| Formula | Symmetry | System | Theory | Remark | Effective activation energy at 300 °C of diffusion by the Hf interstitial, formation plus migration (along c) [eV] |
|---|---|---|---|---|---|
| Hf2Si | #140 | 0.2 atomic percent excess silicon | r²SCAN + dilute-defect thermodynamics | this method missed its lab check on diffusion in compounds; a lower path may exist | 9.09 |